Calculated properties

ordered WSe$_{0.5}$Te$_{1.5}$ (No. 8), nanosheet, N = 2 layers
functional: HSEsol
remark: doubtful
E$_{vac}$ − E$_{VBM}$: 4.75 eV